Calculated properties

1. dysprosium iridium telluride (Dy7Ir2Te2) (Imm2, #44): r2SCAN principal EFG component Vzz at the Ir site 26.1 ×10²¹ V/m², EFG asymmetry parameter η at the Ir site 0.48, Ir quadrupolar coupling magnitude 515 MHz, highest Ir NQR frequency 267 MHz
2. La4SbN2 (Cmcm): r2SCAN principal EFG component Vzz at the Sb site -8.14 ×10²¹ V/m², EFG asymmetry parameter η at the Sb site 0.20, Sb quadrupolar coupling magnitude 107 MHz, highest Sb NQR frequency 31.8 MHz, principal EFG component Vzz at the N site -1.52 ×10²¹ V/m², EFG asymmetry parameter η at the N site 0.06
3. rubidium mercury bromide (Rb6HgBr8) (R-3, #148): r2SCAN+rVV10 principal EFG component Vzz at the Hg site 0.11 ×10²¹ V/m², EFG asymmetry parameter η at the Hg site 0.00
4. CaYIr2Al intermetallic (Imm2, #44): r2SCAN principal EFG component Vzz at the Ir site -41.1 ×10²¹ V/m², EFG asymmetry parameter η at the Ir site 0.35, Ir quadrupolar coupling magnitude 811 MHz, highest Ir NQR frequency 414 MHz
5. Ca5Ir2Zn5 intermetallic (C2/m, #12): r2SCAN principal EFG component Vzz at the Ir site 15.2 ×10²¹ V/m², EFG asymmetry parameter η at the Ir site 0.42, Ir quadrupolar coupling magnitude 300 MHz, highest Ir NQR frequency 154 MHz
6. skutterudite ThOs4P12: r2SCAN principal EFG component Vzz at the Os site 9.43 ×10²¹ V/m², EFG asymmetry parameter η at the Os site 0.00, Os quadrupolar coupling magnitude 196 MHz, highest Os NQR frequency 98.1 MHz
7. WNiIr2 intermetallic (I4/mmm, #139): r2SCAN principal EFG component Vzz at the Ir site 3.51 ×10²¹ V/m², EFG asymmetry parameter η at the Ir site 0.00, Ir quadrupolar coupling magnitude 69.2 MHz, highest Ir NQR frequency 34.6 MHz
8. CrIrO4 (I41md): r2SCAN+U principal EFG component Vzz at the Ir site -22.6 ×10²¹ V/m², EFG asymmetry parameter η at the Ir site 0.31